First-principles data

Crystal & Space group & System & Method & Remark & Result \\
\hline
2H delafossite AlAgO$_{2}$ & - & (10$\bar{1}$0) face, film thickness 7.5 Å & DFT (PBEsol) & - & electron affinity 4.06 eV \\
IrFeTa$_{6}$ & Pm$\bar{3}$ & - & DFT (PBEsol) & - & Γ-point frequency of the computational cell's topmost phonon branch 276.4 cm^-1; Poisson's ratio (Voigt–Reuss–Hill average) 0.293; longitudinal sound speed in the polycrystalline material 4.890 km s⁻¹; v$_{t}$ (polycrystal) 2.646 km s⁻¹; Debye characteristic temperature from elastic data 346.7 K \\
Cu$_{2}$La$_{2}$O$_{5}$ & Pbam & (010) face, film thickness 10.4 Å & HSE06 hybrid DFT & doubtful & E$_{vac}$ − E$_{F}$ 4.03 eV \\
Ni$_{3}$CoFe & I4mm & (110) face, film thickness 3.5 Å & HISS & doubtful: the cells may be in different spin or electronic states, so their differences needn't come from the stated change & E$_{vac}$ − E$_{F}$ 4.16 eV \\
RbCl$_{2}$ & I4/mmm & - & r2SCAN meta-GGA & - & unit-cell edge length a 4.525 Å; lattice parameter c 20.68 Å \\
RbCsBr$_{2}$F$_{2}$ & Cmcm & - & SevenNet-l3i5 (machine-learned potential) & - & cell volume per atom 30.8 Å3/atom \\
TaSr$_{2}$NO$_{3}$ & Cmcm & - & DFT (PBEsol) & - & formation energy from the elements -2.64 eV atom⁻¹ \\
P4Se3S3 & P21 & - & rev-vdW-DF2 & doubtful: it relaxed to a cell whose proportions differ from the given one's by over 8% & average electron effective mass 0.98 m₀ \\